Computed values

A surface Mo atom (bonded to O and 10 Mo, and to N of the adsorbate; 0.9 Å below the adsorbate-free surface's top heavy atom; one of 2 alike) beside reacted Hf(NEtMe)4 (split into C9H24HfN3 (on Mo and O) and C3H8N (on Mo)) on Mo(110)-(2×1)-O (θ = 1/2, 3-fold hollow sites) (at a coverage of 0.55/nm²) was studied in r2SCAN ΔSCF on r2SCAN+rVV10 geometries (remark: its lab check passed, but had no case like this; other products may be lower), where its E_B(Mo 3d5/2) (E_F = 0, calibrated to one experimental line) equals 227.99 eV, its E_B(Mo 3d5/2) − E_B(substrate Mo 3d5/2) equals 0.10 eV, its initial-state contribution to the substrate-referenced molybdenum 3d5/2 binding-energy shift equals 0.27 eV and its relaxation contribution to the Mo 3d5/2 chemical shift with respect to the substrate peak equals -0.17 eV.